DFT results

rev-vdW-DF2//r2SCAN+rVV10 gives the reaction Zr* + 4 F* + 4 SiH4(g) → Zr vacancy + ZrH4(g) + 4 SiH3F(g) at a top Zr atom (originally bonded to 6 F) on (100) face of β-ZrF4 (1.54 nm² cell) (remark: r2SCAN+rVV10 missed its lab check on which materials etch) an overall reaction energy per removed atom of 7.72 eV. HSE06-D3(BJ)//r2SCAN+rVV10 gives the reaction Zr* + 4 F* + 3 Hhfac(g) → Zr vacancy + ZrF(hfac)3(g) + 3 HF(g) at a top Zr atom (originally bonded to 6 F) on (-111) face of β-ZrF4 (1.80 nm² cell) (remark: r2SCAN+rVV10 missed its lab check on which materials etch) an overall reaction energy per removed atom of 2.04 eV. rev-vdW-DF2//r2SCAN+rVV10 predicts that the reaction Ga* + 3 F* + Sn(acac)2(g) → Ga vacancy + GaF2(acac)(g) + SnF(acac)(g) at a top Ga atom (originally bonded to 3 F and 2 O) on fluorinated β-Ga2O3(010), with 11.6 F per nm² (1.37 nm² cell) (remark: r2SCAN+rVV10 missed its lab check on which materials etch; the surface is metastable, as it has a lower form) has an overall reaction energy per removed atom of 2.81 eV. RPBE//r2SCAN+rVV10 predicts that the etch reaction HfF4(s) + 2 Hacnac(g) → HfF2(acnac)2(g) + 2 HF(g) (acnac = 4-iminopent-2-en-2-olate) of bulk HfF4 crystal (C2/c) (remark: only r2SCAN+rVV10 has a lab check's verdict) has an overall reaction energy per removed atom of 0.96 eV. ωB97M-V//r2SCAN+rVV10 gives the reaction Zr* + 4 F* + 2 H(Me2amd)(g) → Zr vacancy + ZrF2(Me2amd)2(g) + 2 HF(g) (Me2amd = N,N'-dimethylacetamidinate) at a top Zr atom (originally bonded to already come out onto the surface, 6.4 Å from its site, and has 6 F) on m-ZrO2(-111) fluorinated to 18.0 F per nm² (in a rebuilt form of the surface, 1.33 nm² cell) (remark: r2SCAN+rVV10 missed its lab check on which materials etch; the surface has many rebuilt forms, and lower ones may exist; the surface is metastable, as it has a lower form) an overall reaction energy per removed atom of 3.27 eV. r2SCAN+rVV10 predicts that the reaction Al* + 3 F* + 3 Ga(NMe2)3(g) → Al(NMe2)3(g) + 3 GaF(NMe2)2(g) at the added Al atom (originally bonded to 5 F) on alpha-AlF3 (01-12) slab with one surplus AlF3 formula unit on the surface (1.92 nm² cell) (remark: this method missed its lab check on which materials etch) has an overall reaction energy per removed atom of 4.48 eV. rev-vdW-DF2//r2SCAN+rVV10 gives the reaction Mg* + 2 F* + 2 H2(g) → Mg vacancy + MgH2(g) + 2 HF(g) at a top Mg atom (originally bonded to 5 F) on (110)-oriented MgF2 surface (1.58 nm² cell) (remark: r2SCAN+rVV10 missed its lab check on which materials etch) an overall reaction energy per removed atom of 8.79 eV. RPBE//r2SCAN+rVV10 predicts that the reaction Hf* + 4 Cl* + 4 HBr(g) → Hf vacancy + HfBr4(g) + 4 HCl(g) at a top Hf atom (originally bonded to 4 O and 3 Cl) on Cl-terminated m-HfO2(-111) (9.2 Cl nm⁻²) (1.31 nm² cell) (remark: r2SCAN+rVV10 missed its lab check on which materials etch; includes the strain of a crowded layer; may include a rearrangement of the surface) has an overall reaction energy per removed atom of -2.40 eV. HSE06-D3(BJ)//r2SCAN+rVV10 gives the reaction In* + 3 Hhfac(g) → In vacancy holding 3 H + In(hfac)3(g) at a top In atom (originally bonded to 5 O) on adsorbate-free In2O3(111) (bixbyite) (1.78 nm² cell) (remark: r2SCAN+rVV10 missed its lab check on which materials etch) an overall reaction energy per removed atom of -1.24 eV. rev-vdW-DF2//r2SCAN+rVV10 predicts that the reaction Ga* + 3 F* + 3 HCOOH(g) → Ga vacancy + Ga(HCOO)3(g) + 3 HF(g) at a top Ga atom (originally bonded to 5 F) on GaF3(01-12) at its fivefold site (2.01 nm² cell) (remark: r2SCAN+rVV10 missed its lab check on which materials etch) has an overall reaction energy per removed atom of 3.21 eV. ωB97M-V//r2SCAN+rVV10 gives the reaction Ti* + 4 CF3COOH(g) → Ti vacancy holding 4 H + Ti(CF3COO)4(g) at a top Ti atom (originally bonded to 5 O) on TiO2 (rutile, P4₂/mnm, clean (110) surface) (1.15 nm² cell) (remark: r2SCAN+rVV10 missed its lab check on which materials etch; sensitive to the slab's thickness) an overall reaction energy per removed atom of -0.88 eV. ωB97M-V//r2SCAN+rVV10 predicts that the reaction Ni* + 2 Cl* + PEt3(g) → Ni vacancy + NiCl2(PEt3)(g) at a top Ni atom (originally bonded to 5 Cl) on (10-14)-oriented NiCl2 surface (1.44 nm² cell) (remark: not checked against measurements; a structure isn't fully relaxed; another spin state is close in energy) has an overall reaction energy per removed atom of 2.02 eV. RPBE//r2SCAN+rVV10 predicts that the reaction Mg* + 2 HCl(g) + 2 NH3(g) → Mg vacancy holding 2 H + MgCl2(NH3)2(g) at a top Mg atom (originally bonded to 5 O) on clean MgO(100) (1.41 nm² cell) (remark: not checked against measurements) has an overall reaction energy per removed atom of -1.08 eV. HSE06-D3(BJ)//r2SCAN+rVV10 predicts that the etch reaction LaF3(s) + 3 HCOOH(g) → La(HCOO)3(g) + 3 HF(g) of bulk LaF3 crystal (P-3c1) (remark: only r2SCAN+rVV10 has a lab check's verdict) has an overall reaction energy per removed atom of 4.13 eV. RPBE//r2SCAN+rVV10 gives the reaction Al* + 3 F* + CH4(g) → Al vacancy + AlF2(CH3)(g) + HF(g) at a top Al atom (originally bonded to 3 O and 3 F) on fluorinated α-Al2O3(0001) with 15.3 F/nm² (1.37 nm² cell) (remark: r2SCAN+rVV10 missed its lab check on which materials etch) an overall reaction energy per removed atom of 4.08 eV. RPBE//r2SCAN+rVV10 predicts that the reaction Sn* + 4 F* + HI(g) → Sn vacancy + SnF3I(g) + HF(g) at a top Sn atom (originally bonded to 6 F) on SnF4(001) (1.65 nm² cell) (remark: r2SCAN+rVV10 missed its lab check on which materials etch) has an overall reaction energy per removed atom of 0.74 eV.